First-principles data

Within PBEsol on HSE06 geometries, Fe on the Ga site adjacent to a N interstitial in alpha-GaN (charge +1, spin 5/2, about C1 symmetry, nucleus: N with 1 N at 1.25 Å, 1 Fe at 1.90 Å and 1 Ga at 1.91 Å, part of the defect, 1.9 Å from the atom with the most spin) (remark: a state with opposed spins is lower; not HSE06's ground state) is found to have an isotropic ¹⁴N hyperfine coupling a of 4.56 MHz, an axial ¹⁴N hyperfine coupling b (A∥ = a + 2b) of 5.70 MHz and a net spin on the atom (in its Voronoi cell) of 0.478 electrons. Mn on the Al site in wurtzite AlN (charge +2, spin 1, about C3v symmetry, nucleus: N with 1 Mn at 1.80 Å and 3 Al at 1.98 to 2.00 Å, 1.8 Å from the atom with the most spin, mean of 3 alike) was studied in r2SCAN on HSE06 geometries (remark: in a test radical the isotropic part was over 25% off the all-electron value), where its isotropic ¹⁴N hyperfine coupling a equals -1.58 MHz and its axial ¹⁴N hyperfine coupling b (A∥ = a + 2b) equals -1.91 MHz. Within PBEsol on HSE06 geometries, F on the O site adjacent to N on the O site in baddeleyite (ZrO<sub>2</sub>) (charge -1, spin 1/2, on the O site with 4 Zr at a mean 2.21 Å and the O site with 3 Zr at a mean 2.09 Å, about C1 symmetry, nucleus: N with 4 Zr at 2.11 to 2.22 Å, part of the defect, 4.58 Å from the atom with the most spin) is found to have an isotropic ¹⁴N hyperfine coupling a of 0.10 MHz, an axial ¹⁴N hyperfine coupling b (A∥ = a + 2b) of 0.10 MHz, a quadrupole coupling eQVzz/h of ¹⁴N of 0.45 MHz and a net spin on the atom (in its Voronoi cell) of 0.002 electrons. Within HSE06, C on N's site next to O on N's site in BN in F-43m (charge +1, spin 1/2, about C1 symmetry, nucleus: N with 4 B at 1.56 to 1.59 Å, 2.51 Å from the atom with the most spin) is found to have an isotropic ¹⁴N hyperfine coupling a of 5.54 MHz, an axial ¹⁴N hyperfine coupling b (A∥ = a + 2b) of 3.15 MHz, a quadrupole coupling eQVzz/h of ¹⁴N of 0.33 MHz, a field-gradient asymmetry η of 0.20, a net spin on the atom (in its Voronoi cell) of 0.050 electrons and a net s spin on the atom (in its PAW sphere) of 0.003 electrons.